InGaAl4N6 (Cm) by PET-OMAD-S+D3(BJ) (machine-learned potential) → bulk modulus B 188 GPa
VTi₃ZrN₅ (I4mm) by MACE-MPA-0 (machine-learned potential) → bulk modulus B 248 GPa